Computed values

Formula	System	Functional	Remark	Result
the reaction AlCl2* → AlCl* + Cl* on Ir(111)	-	harmonic transition-state theory on optB88-vdW//rev-vdW-DF2	the same calculation in rev-vdW-DF2 missed its lab check on barriers	decadic logarithm of the forward rate coefficient in s⁻¹ at 200 °C 8.9; decadic logarithm of the forward rate coefficient in s⁻¹ at 300 °C 9.5; decadic logarithm of the forward rate coefficient in s⁻¹ at 400 °C 10.0; log10 of the site-normalized backward rate constant in s⁻¹ at unit coverages, 300 °C 10.8
elementary step CH3C(CH)O* + O* → CH3C(C)O* + OH* on Cu(111)	-	harmonic transition-state theory on RPBE//rev-vdW-DF2	-	log10 of the forward reaction rate per site in s⁻¹ at unit coverages and 200 °C 0.9; log10 of the forward reaction rate per site in s⁻¹ at unit coverages and 300 °C 3.0; log10 of the forward reaction rate per site in s⁻¹ at unit coverages and 400 °C 4.5; log10 of the site-normalized backward rate constant in s⁻¹ at unit coverages, 300 °C 4.9
c-[C(C(C)(CH2))CH(O)CHC(C)CHCH]* + O* → c-[C(C(C)(CH2))CH(O)CC(C)CHCH]* + OH* on Ru(0001)	-	harmonic transition-state theory on RPBE//rev-vdW-DF2	-	log10 of the forward reaction rate per site in s⁻¹ at unit coverages and 200 °C -9.4; log10 of the forward reaction rate per site in s⁻¹ at unit coverages and 300 °C -5.3; log10 of the forward reaction rate per site in s⁻¹ at unit coverages and 400 °C -2.5; log10 of the site-normalized backward rate constant in s⁻¹ at unit coverages, 300 °C 7.3
Ti(NH2)F(a) → TiF(a) + NH2(a), TiN(100), N/Ti termination	-	harmonic transition-state theory on RPBE//rev-vdW-DF2	the saddle is mainly another motion than the bond's breaking	decadic logarithm of the forward rate coefficient in s⁻¹ at 200 °C -3.7; decadic logarithm of the forward rate coefficient in s⁻¹ at 300 °C -0.7; decadic logarithm of the forward rate coefficient in s⁻¹ at 400 °C 1.5; log10 of the site-normalized backward rate constant in s⁻¹ at unit coverages, 300 °C 12.2
ligand-dissociation step Mo(cyclo[CCHCHCHCH])(CO)2(NO)* ⟶ Mo(CO)2(NO)* + cyclo[CCHCHCHCH]* at the Mo(321) surface	-	harmonic transition-state theory on optB88-vdW//rev-vdW-DF2	the same calculation in rev-vdW-DF2 missed its lab check on barriers; the path may rise further; the barrier may be far too high, as the path may not begin at the reactant's lowest pose; only an estimate, as no saddle converged	decadic logarithm of the forward rate coefficient in s⁻¹ at 200 °C -4.6; decadic logarithm of the forward rate coefficient in s⁻¹ at 300 °C -1.2; decadic logarithm of the forward rate coefficient in s⁻¹ at 400 °C 1.2; log10 of the site-normalized backward rate constant in s⁻¹ at unit coverages, 300 °C -6.1
Al(CH3CH(CH3)O)Cl* → Al(CH3CH(CH3)O)* + Cl* on the Al-terminated γ-TiAl(110) surface	-	harmonic transition-state theory on RPBE//rev-vdW-DF2	-	decadic logarithm of the forward rate coefficient in s⁻¹ at 200 °C 6.2; decadic logarithm of the forward rate coefficient in s⁻¹ at 300 °C 7.5; decadic logarithm of the forward rate coefficient in s⁻¹ at 400 °C 8.3; log10 of the site-normalized backward rate constant in s⁻¹ at unit coverages, 300 °C 12.2
splitting of chemisorbed AlH3F into adsorbed AlH3 and a fluorine adatom on Al-terminated RuAl(100)	-	harmonic transition-state theory on rev-vdW-DF2	this method missed its lab check on barriers	decadic logarithm of the forward rate coefficient in s⁻¹ at 200 °C 4.5; decadic logarithm of the forward rate coefficient in s⁻¹ at 300 °C 6.1; decadic logarithm of the forward rate coefficient in s⁻¹ at 400 °C 7.2; log10 of the site-normalized backward rate constant in s⁻¹ at unit coverages, 300 °C 9.6
reaction Al(C2H5)(hfac)* → Al(hfac)* + C2H5* on Al-terminated θ-CuAl2(001)	hfac: hexafluoroacetylacetonate	harmonic transition-state theory on optB88-vdW//rev-vdW-DF2	the same calculation in rev-vdW-DF2 missed its lab check on barriers	decadic logarithm of the forward rate coefficient in s⁻¹ at 200 °C 0.6; decadic logarithm of the forward rate coefficient in s⁻¹ at 300 °C 2.7; decadic logarithm of the forward rate coefficient in s⁻¹ at 400 °C 4.2; log10 of the site-normalized backward rate constant in s⁻¹ at unit coverages, 300 °C 10.0